Simulation summary

compound	space group	theory	result
Mg$_2$Ir$_2$Ga	Immm	r²SCAN	imaginary part of the interband dielectric function at 0.5 eV 22; imaginary part of the interband dielectric function at 0.75 eV 22; imaginary part of the interband dielectric function at 1 eV 22; imaginary part of the interband dielectric function at 1.25 eV 26; imaginary part of the interband dielectric function at 1.5 eV 25; imaginary part of the interband dielectric function at 2 eV 18
Er2Al3Ge4	Cmce	r²SCAN	imaginary part of the interband dielectric function at 3 eV 24; imaginary part of the interband dielectric function at 5 eV 8.2
ZrTaRu$_2$	P4/mmm	r²SCAN	imaginary part of the interband dielectric function at 3 eV 24; imaginary part of the interband dielectric function at 5 eV 15
BaSrNiO4	I4mm	r2SCAN+U	imaginary part of the interband dielectric function at 0.5 eV 11; imaginary part of the interband dielectric function at 0.75 eV 5.2; imaginary part of the interband dielectric function at 1 eV 4.2; imaginary part of the interband dielectric function at 1.25 eV 4.9; imaginary part of the interband dielectric function at 1.5 eV 5.3; imaginary part of the interband dielectric function at 2 eV 3.6
Sc$_6$Ni$_2$Rh	Immm	r²SCAN	imaginary part of the interband dielectric function at 3 eV 13; imaginary part of the interband dielectric function at 5 eV 6.8
Ba$_2$Pt$_8$As	Amm2	r²SCAN	imaginary part of the interband dielectric function at 3 eV 12; imaginary part of the interband dielectric function at 5 eV 5.9
LaAsSe	Cmce	r2SCAN+rVV10	imaginary part of the interband dielectric function at 3 eV 7.9; imaginary part of the interband dielectric function at 5 eV 11
SrIrIn$_6$	Pmma	r²SCAN	imaginary part of the interband dielectric function at 3 eV 12; imaginary part of the interband dielectric function at 5 eV 6.1
Y$_8$Se$_3$S$_4$	C2/m	r²SCAN	imaginary part of the interband dielectric function at 3 eV 3.8; imaginary part of the interband dielectric function at 5 eV 4.2
MnRhCuZn	I$\bar{4}$m2	r²SCAN	imaginary part of the interband dielectric function at 3 eV 15; imaginary part of the interband dielectric function at 5 eV 6.5
V$_2$RhAl$_2$	I4/mmm	r²SCAN	imaginary part of the interband dielectric function at 3 eV 15; imaginary part of the interband dielectric function at 5 eV 9.2
PtAg$_4$Zn$_5$	P4/mmm	r²SCAN	imaginary part of the interband dielectric function at 0.5 eV 69; imaginary part of the interband dielectric function at 0.75 eV 24; imaginary part of the interband dielectric function at 1 eV 15; imaginary part of the interband dielectric function at 1.25 eV 10; imaginary part of the interband dielectric function at 1.5 eV 6.7; imaginary part of the interband dielectric function at 2 eV 8.6
YPd$_4$Au$_3$	Pmma	r²SCAN	imaginary part of the interband dielectric function at 0.5 eV 69; imaginary part of the interband dielectric function at 0.75 eV 39; imaginary part of the interband dielectric function at 1 eV 28; imaginary part of the interband dielectric function at 1.25 eV 25; imaginary part of the interband dielectric function at 1.5 eV 23; imaginary part of the interband dielectric function at 2 eV 17
Sc$_5$PdPt$_4$	P4/mmm	r²SCAN	imaginary part of the interband dielectric function at 0.5 eV 16; imaginary part of the interband dielectric function at 0.75 eV 7.8; imaginary part of the interband dielectric function at 1 eV 8.9; imaginary part of the interband dielectric function at 1.25 eV 9.5; imaginary part of the interband dielectric function at 1.5 eV 6.8; imaginary part of the interband dielectric function at 2 eV 6.5
Y5SnBi4	I4/m	r2SCAN+rVV10	imaginary part of the interband dielectric function at 3 eV 11; imaginary part of the interband dielectric function at 5 eV 8.2
Y$_6$Si$_2$Se$_3$S	C2/m	r²SCAN	imaginary part of the interband dielectric function at 0.5 eV 8.5; imaginary part of the interband dielectric function at 0.75 eV 3.1; imaginary part of the interband dielectric function at 1 eV 2.6; imaginary part of the interband dielectric function at 1.25 eV 4.5; imaginary part of the interband dielectric function at 1.5 eV 7.0; imaginary part of the interband dielectric function at 2 eV 8.2